Computed values

At the r2SCAN+rVV10 level, a shorted metal-ferroelectric-metal structure of Pca2_1 ZrO2(001) with Al(110) as top and bottom electrodes (8 cation planes thick, fcc Al strained to fit the film, abrupt single-domain model, polarization counted from cubic fluorite, polarized from bottom to top, with one O moved from the film's outermost layer into the electrode at the bottom interface, one per 80 Å², neutral cell) (remark: not checked against measurements; the electrode is strained by up to 6.5%; an electrode reconstructed) shows a defect-induced Bader electron gain of the bottom electrode's own atoms of -0.95, an electrons transferred from defect to top-electrode atoms (Bader) of 0.07, an AIM charge of the moved O of -1.82 e and a depth of the moved O beyond the electrode's interfacial metal plane of 0.88 Å.